tetragonal GaCr₂V₃ in P4/mmm, #123
functional: r²SCAN
σ_abs/V for a small spherical nanoparticle in water at λ = 400–700 nm: 7.3 μm²/μm³
σ_abs/V for a small spherical nanoparticle in water at λ = 700–1350 nm: 3.0 μm²/μm³

CrIr in Cmmm
functional: r²SCAN
computed band gap in the presence of spin-orbit coupling: 0.00 eV